beta-KP2SbSe6, Se(Sb)[0], cell size N_atoms = 40 by EV93 => net spin moment of the cell 0.997 μB, largest spin moment on one atom 0.285 μB
Rb2NbSeCl5 [I4mm], neutral Nb vacancy, 36-atom cell by PBEsol => net spin moment of the cell 0.999 μB, largest spin moment on one atom 0.358 μB
trigonal InGa3N2As2 [P3m1], V(In)[0], cell size N_atoms = 32 by r²SCAN+D4 (remark: doubtful: the moment doesn't fit the electron count, so bands are partly filled on this k-mesh) => net spin moment of the cell 0.667 μB, largest spin moment on one atom 0.114 μB
rhombohedral ScCuO2, Fe(Cu), site fraction 1/7 by TM => net spin moment of the cell 3 μB, largest spin moment on one atom 2.886 μB
MgCdHg2S4 [I-42m], Tl substituting for Cd, 1 in 8 by PBEsol+D3 (remark: doubtful: the moment doesn't fit the electron count, so bands are partly filled on this k-mesh) => net spin moment of the cell 0.750 μB, largest spin moment on one atom 0.167 μB
rhombohedral Rb2AuCl [R-3m], Se(Cl), site fraction 1/7 by PBEsol+SOC (remark: doubtful: the moment doesn't fit the electron count, so bands are partly filled on this k-mesh) => net spin moment of the cell 0.762 μB, largest spin moment on one atom 0.355 μB, largest orbital moment on one atom, in size 0.054 μB
monoclinic K8BC7 [P2], dopants far apart by MS0 => net spin moment of the cell 2 μB, largest spin moment on one atom 0.308 μB
Al2NP [Pmn21], neutral N vacancy, 32-atom cell by AK13 => net spin moment of the cell 1.002 μB, largest spin moment on one atom 0.121 μB